Simulation summary

Hg4TeSe3 (space group P-43m) by HSE06 hybrid DFT → energy of mixing ΔE_mix (reference states: HgTe and HgSe, both in space group F-43m) 9.127 meV per atom